At the r2SCAN on HSE06 geometries level, the (V_O + V_Zn) complex in InGaZnO4 (P2/m, No. 10) (Ga and Zn ordered in rows, charge +1, spin 1/2, on the O site with 2 Ga and 2 Zn at a mean 1.99 Å, about C1 symmetry, nucleus: Zn with 4 O at 1.96 to 2.03 Å, 4.41 Å from the atom with the most spin) (remark: the isotropic part lacks core polarization) shows a ⁶⁷Zn isotropic hyperfine interaction A_iso of -5.00 MHz and a b(⁶⁷Zn) (hyperfine convention A∥ = a + 2b) of 0.86 MHz. At the r2SCAN-D4/SMD//B3LYP-D4 level, scission of the Si–N bond in a corner SiF-NH moiety of the Si4(NH)6 cage, a molecular model of silicon nitride with H substituents at the remaining corners, by aqueous HF2⁻ (with 3 extra explicit water molecules and 1 M etchant, via an associative route) (remark: this method missed its lab check; ωB97M-V's Si-N barriers are far below those from measured etch rates) shows an overall free-energy barrier ΔG‡ (25 °C, largest climb from the reactants or any earlier minimum) of 30.3 kJ/mol and a log10 of the Eyring rate constant per bond (s⁻¹) at 25 °C and 1 M etchant of 7.5. At the HSE06 + Boltzmann transport with a constant mean free path level, Lu4NiGa12 (Im-3m, No. 229) (cell and coordinates from the r²SCAN meta-GGA) (remark: the same calculation in r2SCAN missed its lab check; the mean Hall coefficient's sign depends on the scattering that is assumed) shows a Hall carrier density at 295 K from the absolute value of the average Hall coefficient of 13.4 ×10²² cm⁻³ and a Hall mobility at 295 K normalized to a 1 nm mean free path of 0.142 cm²/(V s). At the transition-state theory on ωB97M-V//r2SCAN+rVV10 level, the reaction O-H* + InMe3 → O-InMe2* + CH4 (first ligand exchange) on α-cristobalite SiO2(101) with 4.9 single silanols per nm² (1.63 nm² cell) (remark: r2SCAN+rVV10 missed its lab check on barriers) shows a log10 of the reaction rate per free site in s⁻¹ from the gas at 1 Torr and 100 °C of 1.9, a log10 of the reaction rate per free site in s⁻¹ from the gas at 1 Torr and 200 °C of 1.4, a log10 of the reaction rate per free site in s⁻¹ from the gas at 1 Torr and 300 °C of 1.1, a log10 of the reaction rate per free site in s⁻¹ from the gas at 1 Torr and 400 °C of 1.0, a log10 of the rate constant in s⁻¹ from the adsorbed state at 100 °C of 3.6 and a log10 of the rate constant in s⁻¹ from the adsorbed state at 200 °C of 5.4. According to r2SCAN+rVV10, CF2/rutile SnO2(110), hydroxylated (terminal OH: 4.7 nm⁻², bridging OH: 4.7 nm⁻²) (intact molecule, surface coverage 0.78 nm^-2) (remark: at best metastable, as a reacted form is lower in r2SCAN+rVV10; a bond of the surface opens) has a d_min(C_ads-Sn_surf) of 2.22 Å, a d_min(C_ads-O_surf) of 1.32 Å, a shortest H···F hydrogen-bond distance (surface O-H donor) of 2.11 Å and a largest change in C–F bond distance upon adsorption of 0.089 Å. At the GGA-PBEsol level, w-Ga0.75Sc0.25N with 12.5% O on the anion sublattice and 4.17% compensating vacancies on the cation sublattice (unstressed single-domain crystal, disorder represented by a single Ga34Sc12N42O6 quasirandom cell) (remark: not checked against measurements) shows an elastic stiffness C11 of 258 GPa, an elastic stiffness C12 of 126 GPa, an elastic stiffness C13 of 101 GPa, an elastic stiffness C33 of 228 GPa and an elastic stiffness C44 of 71 GPa. At the HSE06 (partly with r2SCAN force constants) + T-matrix and Boltzmann transport level, the point defect B_i in α-Ge (defect charge +1, concentration 1e20 cm⁻³, carrier-phonon scattering not included) (remark: the same calculation in r2SCAN missed its lab check on dopants that give free carriers; from a small supercell, whose images affect the defect strongly) shows a lattice thermal conductivity at 300 K with a boundary scattering length of 20 nm of 6.41 W/m-K, a lattice thermal conductivity at 300 K with a boundary scattering length of 100 nm of 12.2 W/m-K and a lattice thermal conductivity at 300 K with a boundary scattering length of 1000 nm of 22.9 W/m-K. At the LDA on r2SCAN+rVV10 geometries level, a shorted capacitor of wurtzite Al0.67Sc0.33N (0001) on Pt(111) and under Al(111) (8 cation planes thick, ordered alloy with zigzag chains of the rarer cation, fcc Pt and fcc Al strained to fit the film, abrupt single-domain model, polarized toward the top interface) (remark: not checked against measurements) shows an out-of-plane electric field E_film (negative if opposed to the polarization P) of -4.1 MV/cm.